First-principles data

* monoclinic HfO2 (P21/c), Ba on Hf's site next to Ti on Hf's site, charge -1, spin 1/2, about C1 symmetry, nucleus: O with 1 O at 2.04 Å and 3 Hf at 2.11 to 2.23 Å, with the most spin: HSE06 (remark: this charge is never the stable one) isotropic ¹⁷O hyperfine coupling a -74.6 MHz, axial ¹⁷O hyperfine coupling b (A∥ = a + 2b) -97.3 MHz, quadrupole coupling eQVzz/h of ¹⁷O -8.44 MHz, field-gradient asymmetry η 0.16, net spin on the atom (in its Voronoi cell) 0.592 electrons, net s spin on the atom (in its PAW sphere) 0.013 electrons
* α-quartz O₂Si, Re_Si, charge 0, spin 1/2, about C2 symmetry, nucleus: O with 1 Si at 1.62 Å and 1 Re at 1.89 Å, 1.89 Å from the atom with the most spin, mean of 2 alike: r2SCAN on HSE06 geometries quadrupole coupling eQVzz/h of ¹⁷O -4.58 MHz, net spin on the atom (in its Voronoi cell) 0.066 electrons
* GaN in the NaCl (B1) structure containing 16.7% beryllium and 16.7% germanium on the metal sites, stress-free, one quasi-random Ga32Be8Ge8N48 cell: HSE06 on r2SCAN+rVV10 geometries (remark: this method missed its lab check) calculated band gap (counting any defect levels) 2.25 eV
* ZrO₂(1̄11) (monoclinic, clean surface), O atom (bonded to C, and to Zr of the surface; O-C 1.27 Å, O-surface Zr 2.20 Å) of intact adsorbed W(CO)6, coverage 0.75 per nm²: r2SCAN on r2SCAN+rVV10 geometries Bader charge of O (ground state) -1.23 e, Bader charge of O (with the core hole, counting its charge) -0.74 e, adsorbate's gain of Bader electrons with the core hole (which overstates the charge transfer) 0.27